Q: What does r2SCAN on HSE06 geometries give for a substitutional aluminum dopant neighboring interstitial nickel in c-elemental silicon (charge 0, spin 1/2, about Cs symmetry, nucleus: Si with 4 Si at 2.36 Å, 5.88 Å from the atom with the most spin, mean of 2 alike)?
A: The N↑ − N↓ in the atom's Voronoi cell is 0.019 electrons.